Computed values

Compound & Symmetry & Case & Theory & Remark & Result \\
\hline
bare Mo(110) & - & C atom (bonded to H, 2 C and Ru; one of 4 alike) of intact adsorbed (benzene)(1,3-cyclohexadiene)ruthenium, coverage 0.89 per nm² & PBEsol ΔSCF on r2SCAN+rVV10 geometries & not checked against measurements; partly dissociated, with a bond stretched by over 18% & core-level C 1s binding-energy shift (relative to C bonded to H, 2 C and Ru in gaseous Ru(C6H6)(chd), 1.43, 1.52 and 2.16 Å from its heavy neighbours, after adding the adsorbate-free surface's work function) 0.00 eV \\
monoclinic HfO2 & P21/c & interstitial Ta, charge +2, spin 1/2, about C1 symmetry, nucleus: O with 3 Hf at 2.11 to 2.32 Å and 1 Ta at 2.19 Å, 2.19 Å from the atom with the most spin & HSE & the sign means little, as η is near 1 & electric quadrupole interaction constant eQV_zz/h of O-17 2.79 MHz; EFG asymmetry (V$_{xx}$ − V$_{yy}$)/V$_{zz}$ 0.97 \\
cubic yttrium oxide & - & Al–Si defect pair (Al$_{\mathrm{Y}}$–Si$_{\mathrm{Y}}$), charge -1, C1 symmetry, atom: the defect's Si, with 3 O as neighbours & r²SCAN & the structure may be metastable in r2SCAN & on-site force constant along the stiffest axis (all other atoms fixed) 22.5 eV/Å²; middle eigenvalue of the on-site force-constant matrix with all other atoms held fixed 16.6 eV/Å²; self-force constant along the softest principal axis with the rest of the lattice frozen 12.8 eV/Å² \\
fcc Cu(001) / Al-terminated θ-CuAl2(001) junction & - & sequence from the lowest layer up, 29:5 near-coincidence of surface cells, strains within 0.7%, 3° rotation between one crystal's close-packed rows and the next's & PBEsol + Landauer transport & the same calculation in r2SCAN missed its lab check on sharp joins of pure metals; an idealized interface & RA 0.936 fΩ m²; 1 − T̄ (T̄ = mean electron transmission probability) 51.1 %; Landauer conductance per unit area 0.5463 ×10¹⁵ S/m² \\
(11-20)-cut slab of B4 (wurtzite, P63mc) GaN with 16 cationic layers and vacuum on both sides & - & clean slab & one-shot HSE06 on r2SCAN+rVV10 orbitals and geometries & this method missed its lab check; the k-mesh can miss a band edge & depth of the bulk valence band maximum below the average of the two surface vacuum levels 6.64 eV \\
otherwise H-terminated Si(111) & - & reaction Ge2H6(g) → Ge2H5* + H* (dissociative adsorption) at two neighbouring top atoms (bare Si and bare Si), lateral cell area of 1.15 nm² & r2SCAN+rVV10 & - & ZPE correction to the activation barrier, relative to the adsorbed state -0.03 eV; ZPE contribution to the saddle-point energy relative to the separated reactants -0.03 eV; zero-point vibrational energy (ZPVE) correction to the adsorption energy of the reactant before it reacts 0.00 eV; ZPE contribution to the overall reaction energy, from the separated reactants to the product 0.04 eV \\
TaNiGe & Pnma & r2SCAN structure, axes b < a < c & HSE & - & a-axis ρ₀λ figure of merit in the constant-mean-free-path approximation 14.3 ×10⁻¹⁶ Ω m²; ρ₀λ product along b (constant mean free path approximation) 23.2 ×10⁻¹⁶ Ω m²; (ρ₀λ)_c, constant mean free path 26.4 ×10⁻¹⁶ Ω m²; resistivity-mean free path product ρλ in the constant-λ approximation (from the orientationally averaged conductivity) 19.9 ×10⁻¹⁶ Ω m² \\
hydrogen interstitial in a-InGaZnO$_{4}$ & - & sample #4, 168 atoms & HSE06 (relaxed in HSE06) + transition-state theory with r2SCAN prefactors & a learned potential made the glass; the activation energy is too high, to judge by measurements; the highest saddle's energy is only estimated & Arrhenius E$_{a}$ of defect diffusivity D, charge +1, 100–400 °C 1.46 eV; log10 of the pre-exponential factor of the diffusion coefficient in cm²/s, q = +1, from 100 to 400 °C -0.2 \\
Ni(111) with adsorbed CH$_{3}$C(CH$_{2}$)OH & - & - & rev-vdW-DF2 & this method missed its lab check & adsorption energy E$_{ads}$ (negative = bound) -1.12 eV; formation energy relative to CH$_{4}$(g), H$_{2}$O(g) and H$_{2}$(g) 2.23 eV \\
L12 TaIr$_{3}$ & Pm-3m & geometry optimized at the r²SCAN level & GGA-PBEsol & - & v$_{F}$ (Fermi-surface average) 7.60 ×10⁵ m/s \\
gas-phase electron-impact dissociative ionization C$_{2}$H$_{5}$ + e⁻ → CH$_{2}$⁺ + CH$_{3}$ + 2e⁻ & - & parent molecule: ethyl radical & CCSD(T)//ωB97X-D3(BJ) & not checked against measurements & 0 K thermochemical threshold energy 14.54 eV \\
loss of one F atom from adsorbed SiF$_{3}$I to the surface, forming SiF$_{2}$I* and F*, on Si-terminated WSi$_{2}$(112) in the tetragonal phase & - & - & RPBE//rev-vdW-DF2 & - & saddle-point energy with respect to the gaseous reactant 1.34 eV \\
wurtzite indium nitride & P6$_{3}$mc & Zn at the In position, charge state -1, free-carrier scattering neglected, defect concentration 1 × 10²⁰ cm⁻³, directionally averaged & r2SCAN + T-matrix and Boltzmann transport & this method missed its lab check on dopants that give free carriers; the defect's scattering is probably a little low & 200 K lattice thermal conductivity 133 W/(m K); 400 K lattice thermal conductivity 64.5 W/(m K); 600 K lattice thermal conductivity 41.5 W/(m K) \\
pair of neutral B and Xe atoms in vacuum & - & most stable electronic state found, E = 0 for the dissociated atoms & scalar-relativistic r2SCAN & not checked against measurements & potential energy of interaction with the atoms 2.8 Å apart 0.007 eV; potential energy of interaction with the atoms 3 Å apart -0.028 eV \\
bare Ru(0001) & - & band of the symmetric Ru-F stretch of F bonded to three Ru (one mode per cell) at the reacting site before the step F* + BF2* → BF3 (earlier: BF3 dissociates at its bond to F), 1.0 nm² cell & r2SCAN+rVV10 & - & mean internuclear distance r of the bonds taking part in the stretch 2.254 angstrom; longitudinal Cartesian force constant between the bonded atoms 2.1 eV/Å² \\
LuSi (lutetium monosilicide) & Cmcm & Lu-on-Si antisite defect & PBEsol + defect scattering theory & not checked against measurements & Δρ$_{0}$,avg/c in the dilute limit 85.8 μΩ cm per at.% \\
CoSi$_{2}$ (cobalt disilicide) & Fm-3m & fluorite lattice, stretched by the same strain in all directions in the (100) plane, thickness free to change & r²SCAN & - & length of the most stretched Si–Si bond at 10% biaxial strain 2.922 angstrom; length of the most stretched Si–Si bond at 12% biaxial strain 2.975 angstrom \\
amorphous Ga2O3 & - & Ga atom (with a share of the trapped electrons; neighbours O at 1.86, 1.89 and 1.94 Å; nearest metal Ga at 2.41 Å; 3.6 Å from the defect) at an O vacancy holding one H (charge -1; as H on metal; the missing O was bonded to 4 Ga; nearest metals Ga at 1.9 Å, Ga at 2.1 Å, Ga at 2.2 Å, Ga at 2.3 Å and Ga at 3.2 Å) & LAK ΔSCF on r2SCAN geometries & not checked against measurements; a learned potential made the glass; metals trap two of the electrons, and in HSE06 such forms are almost never as stable as charge +1; without the cell's charged background, about 0.2 eV higher per unit of positive charge & Ga 2p core-level binding energy shift relative to the Ga average in the defect-free film -0.48 eV \\
*CH$_{2}$CC → *CHCC + *H over Rh(211) & - & - & harmonic transition-state theory on RPBE//rev-vdW-DF2 & - & decadic logarithm of the forward rate coefficient in s⁻¹ at 200 °C 3.6; decadic logarithm of the forward rate coefficient in s⁻¹ at 300 °C 5.4; decadic logarithm of the forward rate coefficient in s⁻¹ at 400 °C 6.6; 300 °C reverse rate constant per site at unit coverages, log10(k/s⁻¹) 7.0 \\
one F atom replacing one O atom in amorphous In-Zn oxide (In:Zn atomic ratio 1:5) & - & O site, originally CN = 4 with r(Zn–O) = 2.00, 2.11 Å and r(In–O) = 2.15, 2.21 Å & r²SCAN & a learned potential made the glass; not checked against measurements; one site in one model; in a larger cell the conduction band may take its electrons & transition level (+/−) below E$_{c}$ -0.98 eV \\
aqueous [Fe(C$_{6}$H$_{4}$N$_{3}$)(H$_{2}$O)$_{5}$]⁺ ion & - & octahedral, quintet, ligand bound by 1 ring N; ligand, in any protonation state: benzotriazole & ωB97M-V/SMD//B3LYP-D4 with no outer waters & - & ε$_{HOMO}$ -8.475 eV; LUMO energy (may be a diffuse state) 0.491 eV; continuum solvation energy -326.9 kJ mol⁻¹; dipole moment μ about the centre of mass 15.77 D \\
reaction Si(CH$_{3}$)$_{2}$(OSiH$_{3}$)$_{2}$ + H$_{2}$O → Si(OH)(CH$_{3}$)$_{2}$(OSiH$_{3}$) + SiH$_{3}$(OH) in aqueous solution & - & 1 M undissociated species in pure water, implicit solvent only & ωB97M-V/SMD//B3LYP-D4 & checked against only a few measurements & free energy of reaction ΔG$_{r}$ (T = 25 °C) 7.5 kJ mol⁻¹; reaction electronic energy 20.8 kJ mol⁻¹ \\
gaseous Hf(iBu)(NMe2)3 & - & - & PBE0-D3(BJ) & - & central-atom-to-ligand Hf-C distance 2.247 angstrom; central-atom-to-ligand Hf-N distance 2.024 angstrom; IAO charge on the central Hf 1.35 e; QTAIM charge on the central Hf 2.38 e \\
dried amorphous SiO$_{2}$ substrate with exposed, strained silicon sites and 1.4 × 10¹⁴ free OH groups per cm² & - & C atom (in C3H6O; bonded to 3 H and C; 0.3 Å above the adsorbate-free surface's top heavy atom) of reacted acetone (inserted into a surface Si-O bond), surface coverage 0.69 nm⁻² & HSE06 ΔSCF on r2SCAN+rVV10 geometries & its lab check passed, but had no case like this; one small patch, and a learned potential made the glass; the surface is metastable, as it has a lower form; other products may be lower & carbon 1s ionisation energy referred to the adsorbate-free surface's vacuum level after calibration against a single measured line 290.19 eV \\
loss of one H atom from adsorbed N$_{2}$H$_{4}$ to the Ir(111) surface, leaving NH$_{2}$NH* and H*, at a fluorine precoverage of 7.8 atoms per nm² & - & lateral cell area: 1.03 nm² & harmonic transition-state theory on optB88-vdW//rev-vdW-DF2 & the same calculation in rev-vdW-DF2 missed its lab check on clean surfaces' barriers; the barrier may be too high, as the path starts above the reactants' lowest state & decadic logarithm of the forward rate coefficient in s⁻¹ at 200 °C -3.2; decadic logarithm of the forward rate coefficient in s⁻¹ at 300 °C -0.3; decadic logarithm of the forward rate coefficient in s⁻¹ at 400 °C 1.7; 300 °C reverse rate constant per site at unit coverages, log10(k/s⁻¹) 3.7 \\
gaseous AlCl3(NCMe) & - & name: (acetonitrile)trichloroaluminium & binary-encounter-Bethe (BEB) theory on Hartree-Fock orbitals with an ωB97M-V threshold & not checked against measurements & peak total electron-impact ionisation cross-section 17.6 Å²; electron impact energy at maximum σ$_{ion}$ 71 eV \\
amorphous In-Ga-Zn-O (In:Ga:Zn = 2:1:1) & - & O atom (bonded to 1 In and 2 Ga; 3.66 Å from the defect) at an O vacancy holding one H (charge -1; as H on metal; the missing O was bonded to 1 In, 1 Ga and 1 Zn; nearest metals In at 2.2 Å, In at 2.6 Å, Ga at 3.3 Å, Zn at 3.6 Å and Ga at 3.8 Å) & HSE06 on r2SCAN geometries & such values missed their lab check; a learned potential made the glass; it may ionize in a larger cell; metals trap two of the electrons, and in HSE06 such forms are almost never as stable as charge +1; includes a lasting rearrangement of the glass & C_Q(¹⁷O) 5.73 MHz \\
hydroxylated monoclinic ZrO2(-111), with 4.5 bridging OH per nm² & - & reaction HfCpCl3 → Hf(C5H5)Cl2* + Cl* (HfCpCl3 = trichloro(cyclopentadienyl)hafnium), 1.33 nm² cell & r2SCAN+rVV10 & - & bond distance of the new Hf-O bond in the final state 2.05 angstrom; bond distance of the new Cl-Zr bond in the final state 2.64 angstrom \\
amorphous SiOCN with 11% H (modelled as Si40O40N18C10H14) & - & one Ar atom, at one cell's bottleneck, in a ring of 9 Si, 2 C, 4 N and 3 O atoms, centred 1.92 Å from the nearest atom of the undisturbed glass, closest contact Ar to H 2.41 Å & r2SCAN on r2SCAN+rVV10 geometries & not checked against measurements; the glass is a bond-switching model & E$_{a}$ for permeation (highest transition state on the easiest route through the glass vs. the free gas) 1.44 eV; energy barrier for diffusion along the easiest path through the glass (highest point minus lowest-energy site) 1.53 eV \\
MoN(CO) adsorbed on the Mo/N-terminated (001) surface of β-Mo$_{2}$N & - & - & rev-vdW-DF2 & - & shortest adsorbate-surface Mo-Mo bond length 2.72 angstrom; minimum bond length from adsorbed-species carbon to surface molybdenum 1.92 angstrom; minimum bond length from adsorbed-species nitrogen to surface molybdenum 1.97 angstrom; internal Mo-C bond length of the adsorbate 2.34 angstrom; internal Mo-O bond length of the adsorbate 2.27 angstrom; internal C-O bond length of the adsorbate 1.22 angstrom \\
a 3-layer stack of MoS2 in AbA BaB AbA stacking & - & sites lettered from the bottom, anions in capitals & HSE06-D3(BJ) on r2SCAN+rVV10 geometries & not checked against measurements & electrostatic potential difference (vacuum above minus vacuum below) 0.0 mV; 2D sheet polarization normal to the plane (positive toward the top) 0.000 pC/m \\
SO2 adsorbed on Si0.5Ge0.5(100)-(2×1), with one H on each dimer atom & - & coverage 0.82 per nm², intact & HSE06-D3//r2SCAN+rVV10 & not checked against measurements; one random arrangement of the alloy & adsorption energy (negative if bound) -0.30 eV \\